Calculated properties

Compound	System	Functional	Remark	ΔE_B(In 1s, initial state) with respect to the pristine-film In average [eV]	Initial-state In 1s core-level shift (CLS) from the same atom's binding energy in the pristine structure [eV]
InGaZnO4 with an amorphous structure	In atom (with a share of the trapped electrons; neighbours O at 2.09, 2.20 and 2.22 Å; nearest metal Zn at 2.91 Å; 3.87 Å from the defect) at interstitial H (charge -1; as a hydroxyl; nearest metals Zn at 2.3 Å, Ga at 2.5 Å, Zn at 2.8 Å, Ga at 2.9 Å and Ga at 3.2 Å)	DFT-r2SCAN	not checked against measurements; a learned potential made the glass; it may ionize in a larger cell; metals trap two of the electrons, and in HSE06 such forms are almost never as stable as charge +1; includes a lasting rearrangement of the glass; without the cell's charged background, about 0.2 eV higher per unit of positive charge; with the core hole its sign may differ	0.22	-0.50